compound  space group  system  method  remark  result
orthorhombic FeSi₂  -  Cr substitutional on Fe (site 2 of 2), substitution level 1/8  AM05  doubtful: it includes the strain energy of another functional's geometry  ΔE_sub 1.48 eV
epsilon-FeSi-type NiSi  -  Mg substitutional on Ni, substitution level 1/16  r²SCAN  -  ΔE_sub 2.67 eV
USiS  P4/nmm, #129  -  r²SCAN  -  density of states N(E) averaged over approximately EF ± 0.4 eV 0.927 states/eV per atom; electron spin polarization in an energy window around EF 76.85 %; largest local magnetic moment (spin contribution) 2.061 μ_B
YHfCu₄  P4/mmm, #123  -  r2SCAN+SOC  -  density of states N(E) averaged over approximately EF ± 0.4 eV 0.363 states/eV per atom
CaNiSi3  I4mm  neutral Si vacancy (5-fold site), 25-atom cell  PBEsol  -  density of states N(E) averaged over approximately EF ± 0.4 eV 0.294 states/eV per atom
ThCuAsO  P4/nmm, #129  -  PBEsol  -  volume per atom 16.1 Å^3/atom
Mo4RuPt2Ni  Amm2  -  optPBE-vdW  -  volume per atom 14.9 Å^3/atom
Ca6AgGa5  Cmmm  neutral Ca interstitial, 36-atom cell  r²SCAN  -  maximum atomic displacement in the host lattice 3.052 Å
Y₂IrNi  P4/mmm, #123  neutral Ir-on-Ni antisite defect, periodic cell with 32 atoms  PBEsol  -  density of states N(E) averaged over approximately EF ± 0.4 eV 0.529 states/eV per atom
BaS₃  Aea2, #41  -  PBEsol  -  formation energy -1.12 eV/atom
Y4AsSe3  Cmmm  -  r²SCAN  -  lattice parameter a 8.185 Å; unit-cell parameter b 11.57 Å; lattice parameter c 4.083 Å
SrAu2Ag2  I4/mmm  Cu substituting for Ag, 1 in 10  HSE06  -  ΔE_sub 0.25 eV
wurtz-stannite Ag₂CdSiS₄  -  Pt substitutional on Cd, substitution level 1/4  HSE06  -  lattice parameter a 7.737 Å; unit-cell parameter b 6.920 Å; lattice parameter c 6.656 Å; ⟨d⟩ from the doped site to its 4 NNs 2.527 Å; ΔV_atom/V_atom -1.083 %
Fr₃LuF₆  I4/m, #87  -  PBEsol  -  lattice parameter a 6.869 Å; lattice parameter c 10.10 Å
Zr4NbPd3  P4/mmm  (110) surface, 9.6 Å film  PBEsol  -  density of states N(E) averaged over approximately EF ± 0.2 eV 1.279 states/eV per atom
Hf3ZrCo2  Pmc21  Rh substituting for Co (next to 5 Hf and 2 Zr), 1 in 8  HSE06  -  density of states N(E) averaged over approximately EF ± 0.4 eV 0.528 states/eV per atom
Ir₂Si  Pnma, #62  As substitutional on Si, substitution level 1/8  PBEsol  -  density of states N(E) averaged over approximately EF ± 0.4 eV 0.508 states/eV per atom
Na2AuCoO4  Amm2  (010) surface, 3.6 Å film  HSE06  not the ground state  VBM depth below vacuum 5.86 eV
Ca4Ag16BiSb3  P-43m  -  r²SCAN  -  formation energy -0.23 eV/atom
KMnCl₃  P2₁/m, #11  -  MACE-MPA-0 (machine-learned potential)  not the ground state  G_VRH 5.65 GPa; Hill-averaged Young's modulus 14.74 GPa; isotropic Poisson ratio (VRH) 0.304; longitudinal sound velocity vl (polycrystalline) 3.123 km/s; vt (polycrystal) 1.657 km/s; elastic Debye temperature θD 173.0 K
Sr₂CdO₃(112̄0) slab  P3̄m1, #164  10.6 Å thick  optB86b-vdW  doubtful: it includes the strain energy of another functional's geometry  γ_surf 1.28 J m⁻²
Sc₃Ru₂Ni  P4/mmm, #123  Fe substitutional on Ni, substitution level 1/4  MACE-MPA-0 (machine-learned potential)  -  ΔE_sub 1.23 eV
TaW₂SnS₈  -  Se substitutional on S (next to 3 W) in a sheet, substitution level 1/32  r2SCAN+SOC  -  density of states N(E) averaged over approximately EF ± 0.4 eV 0.267 states/eV per atom
Cd₃Zn₄SSe₆  Cm, #8  -  PBEsol  -  calculated widest band gap in the vicinity of the Fermi level 0.811 eV; calculated E_gap (HOMO-LUMO) 0.811 eV
Ruddlesden-Popper Sr₃Fe₂O₆(101) slab  -  3.7 Å thick  SevenNet-0 (machine-learned potential)  not the ground state  γ_surf 0.71 J m⁻²
ordered HfSSe₀.₆Te₀.₄  Cm, #8  two-dimensional crystal, N = 2 layers  LDA  doubtful  VBM depth below vacuum 5.16 eV
rock-salt InP  Fm-3m  N substituting for P, 1 in 16  PBEsol  doubtful  ΔE_sub 1.13 eV
LaMn₄Al₈  C2/m, #12  Pb substitutional on Al (10-fold site), substitution level 1/16  r²SCAN  not the ground state  lattice parameter a 10.53 Å; unit-cell parameter b 9.054 Å; lattice parameter c 5.282 Å; ⟨d⟩ from the doped site to its 10 NNs 2.895 Å; ΔV_atom/V_atom 3.249 %
L12 Mg₃In  Pm3̄m, #221  -  r2SCAN-L  -  density of states N(E) averaged over approximately EF ± 0.4 eV 0.387 states/eV per atom
BaSr2Lu4O9  R32  -  SevenNet-l3i5 (machine-learned potential)  -  bulk modulus 113 GPa
Ti2RhPtCu2Al2  P-4m2  neutral Pt vacancy, 32-atom cell, from the pure elements  PET-OMat-S (machine-learned potential)  -  formation energy 3.04 eV
Li₂CaI₄(010) slab  C2/m, #12  11.4 Å thick  HSE06  -  calculated Eg (direct) 4.367 eV